Formula & Symmetry & Case & Theory & Remark & Result \\
\hline
(112)-oriented Hf₃GeO₈ surface & I4̄2m, No. 121 & O termination above O and 2 O, from the bulk band edges & HSE06 & - & conduction band minimum below the vacuum level 1.88 eV \\
Ca2Ge0.625Si0.375O4 & Pnma & random alloy & r2SCAN & - & alloy mixing energy E_mix 1.6 meV atom⁻¹; interaction parameter Ω 0.047 eV per shared site; crystallographic density D_x 3.35 g/cm^3; relative volume deviation from Vegard's law 0.0 % \\
hexagonal Al₂BaO₄ & P6₃, No. 173 & - & r²SCAN with HSE06 band edges & only lower bounds & p-type limit of E_F − E_V 0.92 eV; n-type pinning energy below the conduction band minimum 0.18 eV \\
cuprite (Cu₂O) & - & Mg(Cu)–Na(Cu) complex & HSE06 & the host may rearrange around Mg_Cu–Na_Cu(0) & binding energy E_b (neutral pair from neutral constituents, positive = bound) 0.27 eV \\